Formula & System & Functional & Remark & Piezoelectric constant d33 [pm/V] & Piezoelectric constant d31 [pm/V] & Piezoelectric constant d15 [pm/V] & Piezoelectric constant d33,f of a clamped film (along c) [pm/V] \\
\hline
wurtzite AlN with 16.7% Zn and 8.33% V on the cation sublattice & zero external stress, random alloy modelled by one Al36Zn8V4N48 SQS, no domain walls & r²SCAN & the same calculation in r2SCAN+rVV10 missed its lab check; the gap is narrow, which makes responses unsure & 5.3 & -2.1 & -2.1 & 3.91 \\